DFT results

Within r²SCAN, Ca5Mn4O12 in P-62m is found to have a calculated E_g sampled on the k-grid (possibly larger than the full-zone gap, set to 0 when less than 0.1 eV) of 0.82 eV.
Within MACE-MPA-0 (machine-learned potential), N2SiZn in P3m1 (+2.25% biaxial strain in (0001), no Poisson relaxation) (remark: without LO-TO splitting) is found to have a highest-frequency Γ mode without LO–TO splitting of 929 cm⁻¹.